DFT results

| Crystal | Symmetry | Case | Functional | net magnetization [μB per atom] |
|---|---|---|---|---|
| Mn2VSbTe5 | - | freestanding sheet, isotropic in-plane strain of +2% | DFT (PBEsol) | 1.28 |
| Fe2NiB3 | Cmcm | (001) in-plane biaxial strain of -4.5% | DFT (r2SCAN) | 0.25 |
| ordered TiCl1.5I1.5 | Amm2 | - | PBE+D3(BJ) | 0.04 |
| FeCoNiPb | F-43m | - | WC | 1.14 |
| WCr3O8 | Pm | - | DFT (PBEsol) | 0.62 |
| CoCuAl2 | P4/mmm | fixed RhCuAl2 cell | RPBE | 0.15 |
| CuCr2S2Te2 | Cm | (100) in-plane biaxial strain of -2.25% | DFT (r2SCAN) | 0.76 |
| Bi2ScFeO6 | R3 | +2% biaxial strain in the (11-20) plane | DFT (PBEsol) | 0.50 |